With r2SCAN+U, we obtain for copper nickel hafnium oxide (CuNiHfO₄) in P4₁22 a volume of 11.3 Å³ per atom.

With r²SCAN, we obtain for YRhH6 in R-3m a volume of 8.4 Å³ per atom.

Calculations on La2NiO5 in C2/m with r2SCAN+U yield a volume of 14.3 Å³ per atom.

With r²SCAN, we obtain for intermetallic Cr₅CoGa₃ in P4/nmm a volume of 13.2 Å³ per atom.